Compound	Space group	System	Method	Result
Ca2CdN2	I4/mmm	-	GGA-PBEsol	lattice constant a 3.551 Å; lattice constant c 13.37 Å; density 4.347 g/cm³; mean distance to the nearest neighbour 2.179 Å; mean distance from Cd to its 2 nearest neighbours 2.052 Å
chalcopyrite AgGaSe2	I-42d	Zr substituting for Ag, 1 in 8	r²SCAN	lattice constant a 6.017 Å; lattice constant c 11.24 Å; mean distance from the doped site to its 4 nearest neighbours 2.656 Å; change in volume per atom 2.250 %
Rh5Ge3	-	(100)-oriented film, thickness ≈ 14 Å	GGA-PBEsol	lattice constant a 3.979 Å; lattice constant b 10.32 Å; mean distance to the nearest neighbour 2.436 Å; height between the outermost atoms 12.23 Å
Ag3CuZn12	P4/mmm	Hg substituting for Ag (site 2 of 2), 8.33% Hg	r²SCAN	lattice constant a 3.867 Å; lattice constant c 15.48 Å; mean distance from the doped site to its 12 nearest neighbours 2.807 Å; change in volume per atom 0.635 %